First-principles data

Calculations on an O atom (bonded to 3 Ga; 2.61 Å from the defect) at interstitial H (charge -1; as a hydroxyl; nearest metals Ga at 2.4 Å, Zn at 2.7 Å, Ga at 2.7 Å, Ga at 3.0 Å and Zn at 3.1 Å) in amorphous ternary oxide containing gallium and zinc in a mole ratio of 2 to 1 with LAK on r²SCAN geometries (remark: such values missed their lab check; a learned potential made the glass; metals trap two of the electrons) yield a quadrupole coupling C_Q of ¹⁷O of 5.13 MHz.
With HISS, we obtain for a V_O–H complex near the a-Al2O3/1L-MoS2 interface (in the amorphous Al2O3, 1.5 Å away from interface 1) (remark: one site in one model; the passivant doesn't stay bonded at the defect; includes a wider rearrangement of the stack; an unsure charge correction; its depth differs with its charge; the same calculation in HSE06 missed its lab check) a transition level above valence band of monolayer MoS2 (+3/+1) of 2.08 eV.
With r2SCAN, we obtain for a gallium dangling bond back-bonded to three nitrogen atoms near the interface of HfO2 with the (0001) surface of GaN (0.7 Å into the GaN from interface 1, the Ga face, (0001), of GaN against HfO2, total charge 0, reaction: Ga• + H2O → Ga-OH + H) (remark: one path at one site in one model; the end was held apart, and is no minimum; the released atom ends up bonded, not free; a doubtful saddle; no saddle lies above both ends; the path dips below its start; the reactants have a lower arrangement; only H's modes are counted; not checked against measurements) a zero-point correction to the forward barrier (with hydrogen) of -0.181 eV, a zero-point correction to the forward barrier (with deuterium) of -0.128 eV, a zero-point correction to the reverse barrier (with hydrogen) of 0.000 eV, a zero-point correction to the reverse barrier (with deuterium) of 0.000 eV, a zero-point correction to the reaction energy (with hydrogen) of -0.181 eV and a zero-point correction to the reaction energy (with deuterium) of -0.128 eV.
Calculations on Cl on O's site next to a vacancy of Al in alpha-Al2O3 [R-3c] (in its lowest form at each charge) with HSE06 (remark: the supercell may bias an open shell's anisotropy; not checked against measurements) yield a slope of the formation energy with tensile biaxial strain in the (001) plane (charge -1, Fermi level at the valence band top) of -275 meV/%, a slope of the formation energy with tensile strain under uniaxial stress along [100] (charge -1, Fermi level at the valence band top, minimum over orientations) of -158 meV/% and a slope of the formation energy with tensile strain under uniaxial stress along [100] (charge -1, Fermi level at the valence band top, maximum over orientations) of -33 meV/%.
Calculations on the recoil ejection of MgCl from the surface of MgO(100) after 5.7 per nm² O-to-2 Cl replacements on the bare surface (outward-normal kick to the whole MgCl group incl. shared ligands, 5 Mg-Cl and 1 Cl-Mg bonds to the surface, Mg 1.42 Å below the highest atom, 1.41 nm² cell, 0 K) with r²SCAN molecular dynamics (remark: not checked against measurements; the threshold for a recoil of one of its atoms alone could be quite different) yield a threshold recoil energy (at which the Mg leaves as MgCl2) of 7.74 eV.
With r2SCAN, we obtain for an In atom (bonded to 5 O; 2.70 Å from the defect) at interstitial H (charge -1; as a hydroxyl; nearest metals Zn at 2.1 Å, Zn at 2.3 Å, Zn at 2.4 Å, In at 2.5 Å and In at 2.7 Å) in In-Ga-Zn oxide (amorphous, 2:1:3 metal atomic ratio) (remark: not checked against measurements; a learned potential made the glass; the structure isn't a minimum in HSE06; metals trap two of the electrons, and in HSE06 such forms are almost never as stable as charge +1; includes a lasting rearrangement of the glass; without the cell's charged background, about 0.2 eV higher per unit of positive charge; with the core hole its sign may differ) an initial-state In 1s binding-energy shift (relative to its element's mean in the defect-free film) of -0.04 eV and an initial-state In 1s binding-energy shift (relative to the same atom without the defect) of -0.14 eV.
Calculations on the splitting of surface-bound SiCl2CH3 into surface-bound CH3 and SiCl2 on the Si-terminated (210) face of HfSi (b shortest, a longest) with rev-vdW-DF2 (remark: this method missed its lab check) yield an activation barrier from the adsorbed reactant of 1.35 eV.
Calculations on the reaction SiH3CH3* → CH3* + SiH3* on the Co/Si termination of CoSi(100) precovered by iPr-amd at 1.3 per nm² (1.56 nm² cell, iPr-amd: N,N'-diisopropylacetamidinate) with r²SCAN+rVV10//rev-vdW-DF2 (remark: the same calculation in rev-vdW-DF2 missed its lab check on clean surfaces' barriers; it may split as it lands; the barrier may be too high, as the path starts above the reactants' lowest state; the slab's lower magnetic state isn't used) yield an activation barrier from the adsorbed reactant of 1.05 eV.